Computed values

aqueous Ge(GeH3)2(OH)–H + F⁻ reaction (Ge–H scission, cluster model of germanium), adduct-free direct pathway, 1 M etchant, 3 added explicit waters / ωB97M-V/C-PCM//B3LYP-D4 (remark: this method missed its lab check; no saddle was found, so a constrained structure stands in for it) / G_rel of the first TS (Ge-F forming, Ge-H breaking) at 25 °C, referenced to the free reactants 140.5 kJ/mol
HI on TaSi2(10-12) with Si termination and an I precoverage of 6.5 per nm², supercell area of 1.53 nm² / r²SCAN+rVV10//rev-vdW-DF2 (remark: the same calculation in rev-vdW-DF2 missed its lab check on clean surfaces; the surface itself rearranges; an adsorbed state may be short-lived; the search may have missed a lower arrangement of the layer) / chemisorption or physisorption energy (negative if bound) -0.34 eV / ΔE_ads relative to the clean surface (positive = weaker adsorption) -0.01 eV
LaIrGe3 [I4mm], r2SCAN structure / HSE06 hybrid DFT / ρ₀λ product along a (constant mean free path approximation) 25.6 ×10⁻¹⁶ Ω m² / ρ₀λ product along c (constant mean free path approximation) 18.5 ×10⁻¹⁶ Ω m² / ρλ product (constant mean free path, from the direction-averaged conductivity) 22.7 ×10⁻¹⁶ Ω m²
Sc/Nb co-substituted Pca2₁ ZrO2 (Sc on 3.12% of cation sites, Nb on 3.12% of cation sites), zero external stress, single Zr30ScNbO64 SQS cell, concerted ferroelectric switching via tetragonal geometry / r²SCAN+rVV10 / volume per cation at the transition state 33.89 Å³ / theoretical electronic band gap (at the transition state) 3.76 eV
the gas-phase reaction Al(CH3CH(CH3)O)(CH3)2 + cyclo[OSiH2OSiH2] → Al(OSiH2OSiH2CH3)(CH3CH(CH3)O)(CH3), second reactant: a molecular model of a siloxane ring of two Si; surface modeled: silica / PBE0-D3(BJ)//ωB97X-D3(BJ) (remark: not checked against measurements; the new group bends back onto the metal, which a surface may not allow) / ΔH of reaction at 298 K -198.0 kJ/mol
wurtzite AlN, Al-on-N antisite, charge +3, spin 1/2, about C1 symmetry, nucleus: Al with 2 N at 2.00 to 2.08 Å and 4 Al at 2.31 to 2.61 Å, part of the defect and with the most spin / HSE06 hybrid DFT (remark: this charge is never the stable one; the isotropic part lacks core polarization) / isotropic component of the aluminum-27 hyperfine interaction 135 MHz / axial hyperfine coupling constant b of ²⁷Al with A∥ = a + 2b 54.5 MHz
a-Al2O3 (7.2 OH/nm²), reaction C5HF6O2* + H2 → Hhfac + H* at a full inhibitor layer of hexafluoroacetylacetone (enol) (bound by Hhfac + OH* → C5HO2F6* + H2O; 2.7 per nm²), 1.11 nm² periodic slab, gas held at 10 Pa / transition-state theory on rev-vdW-DF2//r²SCAN+rVV10 (remark: r2SCAN+rVV10 missed its lab check on layers' densities and losses; one patch of a glass that a learned potential made; the slab has a lower form) / log10(k_−1/s⁻¹) for the reverse step at 250 °C 12.2 / log10 of the reactive sticking probability at 250 °C -19.5
fcc Ir [Fm-3m, No. 225], substitutional Cr dopant / RPBE (remark: the same calculation in PBEsol missed its lab check) / Ω_rel -2.2 Å³ / rate of change of formation energy with (111) in-plane biaxial tensile strain 67 meV/% / strain coefficient of the formation energy for uniaxial stress along [100], tension positive 20 meV/%
CaZn2Si2 [I4/mmm], r2SCAN structure / r²SCAN + Boltzmann transport with a constant relaxation time (remark: this method missed its lab check on Hall coefficients for a constant mean free path; a component's sign depends on the scattering that is assumed) / normal Hall coefficient at 295 K (low field along a, negative for n-type conduction) 5.29 ×10⁻¹⁰ m³/C / low-field ordinary Hall coefficient R_H at 295 K for B ∥ c 1.63 ×10⁻¹⁰ m³/C / direction-averaged ordinary low-field Hall coefficient R_H at 295 K (negative for electrons) 4.07 ×10⁻¹⁰ m³/C
zinc-blende InP [F-43m, No. 216], Ga-for-P substitution, total magnetic moment 1 μB for q = -1 and 0 μB for q = -2 / r2SCAN meta-GGA / ΔQ in the one-dimensional configuration coordinate diagram (-1/-2) 3.17 amu^½ Å / largest atomic displacement between the -1 and -2 charge states 0.12 Å
intermediate in the aqueous oxidation of the Ge-Ge bond of GeH(GeH3)F-GeH3 (a cluster model of germanium) by HO2⁻, 3 further explicit waters, etchant at 1 mol/L, multistep oxidation; at this point: adduct / B3LYP-D4/C-PCM / germanium–germanium separation along the bond to the leaving group 2.436 Å / new Ge–O bond length 2.023 Å / angle between the newly formed bond and the leaving-group bond 97 deg
the gas-phase dissociative ionization e⁻ + SiOCl(OH) → SiOCl + OH⁺ + 2 e⁻ / r²SCAN-D4//ωB97X-D3(BJ) (remark: not checked against measurements) / minimum energy thermochemically required for the reaction at 0 K 18.02 eV
zinc-blende GaAs, complex formed by an As vacancy and a C-for-As substitution, minimum-energy configuration at every charge state / HSE06 hybrid DFT / algebraically smallest eigenvalue of P_ij, the elastic dipole tensor, in the +2 charge state with E_F at the valence-band edge (positive if the crystal expands) -4.1 eV / intermediate principal value of the force dipole tensor (elastic dipole, positive for dilation of the crystal) in the +2 charge state, E_F at the valence band top -3.4 eV / most positive principal value of the elastic dipole tensor for charge state +2, Fermi level pinned at the VBM (positive for an expansive defect) 0.4 eV
OH-terminated a-HfO2 (6.7 OH/nm² before exposure) after taking up 3.3 HF/nm², reaction HF(g) → HF(surface, split or whole), 1.20 nm² supercell / HSE06//r²SCAN+rVV10 (remark: not checked against measurements; a rebuilt layer, which a real surface needn't reach; one patch of a glass that a learned potential made) / integral reaction energy at this coverage, averaged from zero coverage -1.26 eV / mean reaction energy between 1.7 nm⁻² and this coverage -1.09 eV
W5Si3 [I4/mcm, No. 140], W-on-Si antisite, Si at the 8h position / PBEsol + defect scattering theory (remark: not checked against measurements; spin-orbit coupling would change it) / isotropic average of the dilute-limit defect resistivity per at.% 55.1 μΩ cm per at.%
interstitial N at the coincidence interface of Pnma NiSi(010) with Ta-terminated WC-type TaN(0001), energetically preferred interstitial site, solute coverage of one atom per 1.42 nm², surface unit cells matched 5:19, relative rotation 7.4°, 3.5% and -3% strain on TaN / r2SCAN meta-GGA (remark: not checked against measurements; an idealized interface, with no sites tried inside the TaN) / segregation energy referenced to an interstitial site in bulk NiSi (negative values favor segregation) -2.75 eV